Calculated properties

Task: estimate the r²SCAN result for ordered Be-for-Ge substitution (1 per 16 Ge sites) in germanium (Ge) (space group Fd-3m) (neutral Ge15Be cell of symmetry R3m, in tension along [111], other stresses relaxed) (remark: not checked against measurements; earlier instabilities weren't tested).
Answer: ideal tensile strength (first maximum of the true stress) 15.8 GPa, engineering strain corresponding to the ideal tensile strength 21.1 % and relative change in theoretical tensile strength σth vs. the pure host 8.7 %

Q: What does r²SCAN ΔSCF on r²SCAN+rVV10 geometries give for a C atom (in C8H23OSb2Si2; bonded to 2 H, O and C) of the adsorbed product of the step O-Sb(OEt)2* + Sb(SiMe3)3 → O-Sb(OEt)(Sb(SiMe3)2)* + SiMe3(OEt) (earlier: Sb(OEt)3 binds at O-H and loses OEt as EtOH) on (101) surface of α-cristobalite SiO2 with a single-silanol density of 4.9 nm⁻² (coverage 0.61 per nm²) (remark: its lab check passed, but had no case like this; the product may have lower forms; less sure, as electrons probably drifted into a level that the hole pulls down)?
A: The C 1s BE (vs. E_vac of the adsorbate-free surface, one-point calibration to experiment) is 291.85 eV.

Q: What does DD-PBE0 give for an O vacancy holding one H in amorphous Ga-Sn oxide (Ga:Sn = 1:1) (6 sampled sites that can trap electrons, Fermi level at the conduction band minimum) (remark: a learned potential made the glass; not checked against measurements)?
A: The percentage of sites whose stable charge state is +1 is 50 % and the percentage of sites whose stable charge state is -1 is 50 %.

Task: estimate the ωB97M-V/SMD//B3LYP-D4 result for the second transition state (TS2) in the mechanism by which HF cleaves the Al–O bond of AlF2(H2O)-OAl(OH)2(H2O) (a cluster representing Al2O3) in water (3 further explicit waters, etchant at 1 mol/L, a path on which the metal first binds the new group; at this point: Al-O breaks).
Answer: Wiberg bond index of the Al–O bond to the leaving group 0.09

Task: estimate the HSE06 (partly with r²SCAN force constants) + T-matrix result for interstitial F in BN (space group F-43m) (charge +1) (remark: not checked against measurements; the defect's scattering is probably a little low; a charged defect's resonance can depend on the cell's size; from a small supercell, whose images affect the defect strongly).
Answer: lowest phonon scattering resonance frequency (sharp or broad) from phase-shift analysis 4.0 THz

Q: What does r²SCAN on r²SCAN+rVV10 geometries give for intact adsorbed ZrCl4 on NH2/NH-terminated β-Si3N4(10-10) with 4.5 NH2 nm⁻² and 4.5 NH nm⁻² (coverage 0.76 per nm²)?
A: The ΔE_vac relative to the adsorbate-free surface is 1.64 eV.

Task: estimate the RPBE//rev-vdW-DF2 result for Si3H8 adsorbed on Si-terminated NbSi2(10-12) precovered with 16.3 F per nm² (1.53 nm² cell) (remark: the same calculation in rev-vdW-DF2 missed its lab check on clean surfaces; the surface itself rearranges; the layer rearranges into a lower form than its reference; it may split as it lands; the layer has a lower arrangement that the search missed; may include a further rebuilding of the surface).
Answer: adsorption energy E_ads (negative = bound) 0.47 eV

Q: What does LAK on r²SCAN geometries give for an O atom (bonded to 3 Ga; to 2 Ga without the defect; 2.08 Å from the defect) at interstitial H (charge -1; as H on metal; nearest metals Ga at 1.5 Å, Ga at 2.5 Å, Ga at 2.8 Å, Ga at 3.2 Å and Ga at 3.4 Å) in amorphous Ga2O3 (remark: such values missed their lab check; a learned potential made the glass; usually not the lowest form at this charge)?
A: The ¹⁷O NMR quadrupolar coupling parameter C_Q is 5.61 MHz.

Q: What does PBEsol on r²SCAN geometries give for interstitial Zn (Zn(i)) in hexagonal tantalum diboride (TaB2) (space group P6/mmm) (remark: not checked against measurements; it pushes an atom of B off its site)?
A: The heat of solution of Zn from bulk zinc is 7.58 eV.

Q: What does r²SCAN+rVV10 give for Y/Ta-codoped Hf0.5Zr0.5O2 in the antipolar Pbca phase, 6.25 cation% Y and 6.25 cation% Ta (clamped to the polar phase's (001) plane at 0% biaxial strain, in its own lowest orientation, one quasi-random Hf14Zr14Y2Ta2O64 cell)?
A: The CN_eff(Ta) is 6.8, the mean bond distance of Ta to its bonded neighbours is 2.052 Å, the CN_eff(O) is 3.4 and the mean bond distance of O to its bonded neighbours is 2.136 Å.

Q: What does HSE06 ΔSCF on r²SCAN+rVV10 geometries give for a Cl atom (bonded to Hf, and to Al of the surface; accepting an H bond from O; one of 2 alike) of intact adsorbed HfCl4 on hydroxylated α-Al2O3(1-102), with 4.1 terminal OH and 4.1 bridging OH per nm² (coverage 0.82 per nm²) (remark: not checked against measurements; a bond of the surface opens)?
A: The Cl 2p3/2 BE shift (reference: Cl attached to Hf in HfCl4 vapor) is -2.51 eV.

Q: What does r²SCAN+rVV10//rev-vdW-DF2 give for the reaction BF2* → BF* + F* on Ir(100) (remark: not checked against measurements)?
A: The reaction energy with each species adsorbed separately is 0.06 eV.

Q: What does optB88-vdW//rev-vdW-DF2 give for the reaction Ir(cyclo[CCHCHCHCH])* → Ir* + cyclo[CCHCHCHCH]* on Si-terminated IrSi(011) (axes b < a < c) precovered with 15.3 Si per nm² (1.57 nm² cell) (remark: this method puts whole depositions too far uphill; an adsorbed state may be short-lived; the surface itself rearranges; the layer is metastable)?
A: The reaction energy with each species adsorbed separately is -0.53 eV.

Task: estimate the HSE06 on r²SCAN geometries result for β-Ga2O3 (C2/m) with Re on 4.17% of the Ga sites (1.6×10²¹ cm⁻³) (periodic array of neutral dopants, site beside 6 O, at the undoped r2SCAN lattice, site symmetry m, no spin-orbit coupling) (remark: not checked against measurements).
Answer: calculated mean energy of the 2nd-lowest majority-channel Re d in-gap level relative to the valence band top 3.30 eV, calculated bottom of the second-lowest majority-spin Re d level in the gap (above the valence band edge) 3.27 eV, calculated top of the second-lowest majority-spin Re d level in the gap (above the valence band edge) 3.33 eV, filling of the second-lowest in-gap Re d level (majority spin) 100 % and share on Re of the second-lowest majority-spin Re d level in the gap 82 %

Q: What does r²SCAN-D4//ωB97X-D3(BJ) give for the reactant complex of the gas-phase protolysis MoClF3 + HF → MoF4 + HCl (triplet) (remark: not checked against measurements)?
A: The enthalpy minus the summed enthalpies of the isolated reactants, all at 298 K is -39.2 kJ/mol.

Q: What does DD-PBE0 on HSE06 geometries give for La on Hf's site next to Ta on Hf's site in monoclinic HfO2 (space group P21/c) (charge -1, spin 1/2, about C1 symmetry, nucleus: O with 3 Hf at 2.07 to 2.34 Å, 1 Ta at 2.25 Å and 1 O at 2.38 Å, 2.25 Å from the atom with the most spin) (remark: the sign means little, as η is near 1)?
A: The oxygen-17 quadrupole coupling constant (QCC) is 1.38 MHz.

Task: estimate the LDA result for the Ruddlesden-Popper phase Ca4Zr3O10 ((001) film at +2% biaxial strain, space group Pc, the ideal Ruddlesden-Popper cell's axes a ≤ b) (remark: the same calculation in PBEsol on the r2SCAN+rVV10 structure missed its lab check; the Ruddlesden-Popper cell can't hold tilts that may lower it).
Answer: ε∞ along a 4.46, high-frequency dielectric constant along b 4.46 and clamped-ion dielectric constant in the c direction 4.34

Task: estimate the GGA-PBEsol result for Ta diffusion along the coincidence interface of Mo(001) with TiN(001) (matched at 8:9 surface cells, rotated by 45°, TiN strained by -0.7% and -0.7%) (remark: the same calculation in r2SCAN missed its lab check; an idealized interface; may depend on the cell's width).
Answer: activation energy difference relative to bulk diffusion, along the easiest direction -1.48 eV and difference between grain-boundary and bulk activation energies plus segregation energy (lowest-barrier direction) -1.88 eV

Task: estimate the r²SCAN with a full core hole result for an O atom (of a hydroxyl; neighbours Ga at 1.87 Å (which has 4 O), Ga at 1.94 Å (5 O); H at 0.990 Å; 0.99 Å from the defect) at interstitial H (charge +1; as a hydroxyl; nearest metals Zn at 2.3 Å, Ga at 2.4 Å, Zn at 2.5 Å, Ga at 2.6 Å and Zn at 3.1 Å) in amorphous In-Ga-Zn oxide (In:Ga:Zn = 1:1:4) (1 eV broadening, energy scale calibrated to ZnO's measured peak) (remark: not checked against measurements; a learned potential made the glass; includes a lasting rearrangement of the glass).
Answer: maximum cross section σ_max of the sole O K-edge absorption peak 1.29 Mb

Task: estimate the r²SCAN on r²SCAN+rVV10 geometries result for the reaction Si-O + NH3 → Si-NH2 + H-O of one molecule with one Si-O bond in TiSi2O6 in non-crystalline form (at one 1.61 Å bond picked for a low product, with the attacked Si bonded to 4 O, and the leaving O to 1 Si and 1 Ti at an angle of 159° to the bond) (remark: barely checked against measurements; a learned potential made the glass; other bonds change too; probably about 0.2 eV too low, to judge by coupled cluster on molecules; the search is unsure in glasses with a metal; the highest of 3 saddles).
Answer: activation energy Ea from the lowest-energy pre-reaction state at the bond 0.64 eV

Q: What does RPBE//rev-vdW-DF2 give for surface-bound Mo(NH3)I3 on (001)-oriented, Mo/N-terminated beta-phase Mo2N (remark: the same calculation in rev-vdW-DF2 missed its lab check; close to its periodic image, so may depend on the cell's size; some starts fell apart, so it may be short-lived)?
A: The formation energy w.r.t. Mo(s) + HI(g) + NH3(g) + H2(g) is -3.51 eV.

Q: What does rev-vdW-DF2 on r²SCAN+rVV10 geometries give for the reaction Y-O + NH3 → Y-NH2 + H-O of one molecule with one Y-O bond in amorphous Y2O3 (at one 2.16 Å bond picked as typical, with the attacked Y bonded to 6 O, and the leaving O to 4 Y at angles of 87°, 100° and 105° to the bond) (remark: the same calculation in r2SCAN+rVV10 missed its lab check on reaction energies; a learned potential made the glass; other bonds change too; the search is unsure in glasses with a metal; the attacked bond doesn't fully break; includes a lasting rearrangement of the glass; includes a settling of the glass itself)?
A: The ΔE_rxn (vs. free molecule + empty glass, negative = favourable) is 0.84 eV.

Task: estimate the DD-r²SCAN result for a substitutional N impurity at the C site next to a substitutional O impurity at the C site (NC–OC) in 4H-silicon carbide (space group P6_3mc) (on the hexagonal site of C and the hexagonal site of C, net spin 1 μB at charge +2 and 0 μB at charge +1, in a metastable form at charge +1) (remark: the pair isn't bound at some charges; such values missed their lab check).
Answer: free-to-bound emission linewidth at 0 K (electron capture in charge state +2) 0.31 eV and emission FWHM at 0 K for hole capture in charge state +1 0.57 eV

Task: estimate the HSE06 result for interstitial Li (Li(i)) in tetragonal ordered Ga0.5Al0.5Sb (space group P-4m2) (an ordered alloy, with the pure elements as reservoirs) (remark: a lower state may be missing; not checked against measurements).
Answer: E_form (EF at midgap) -0.37 eV, most stable charge state with the Fermi level at midgap 1 e and formation energy at the VBM for charge state +1 -0.92 eV